Computed values

formula  space group  system  functional  electron affinity χ [eV]
RbInPo (001)  Cmcm, No. 63  8.3 Å film  r2SCAN  2.69